Calculated properties

r²SCAN predicts that Cu solute atom in the Σ9 (221)/[1-10] symmetric tilt GB of face-centred cubic Rh (substituting for Rh 2.4 Å from the boundary plane, one solute atom per 0.87 nm²) (remark: this method missed its lab check) has an impurity segregation energy with respect to the substitutional position in bulk Rh (negative = attractive) of -0.08 eV.